First-principles data

Calculations on O-vacancy defect in low-density a-InGaZnO4 (5.24 g cm⁻³) (no. of sampled sites that can trap electrons: 32, Fermi level position: CBM) with r2SCAN (remark: a learned potential made the glass; not checked against measurements) yield a fraction of sites with stable charge state +2 of 56 % and a fraction of sites with stable charge state 0 of 44 %.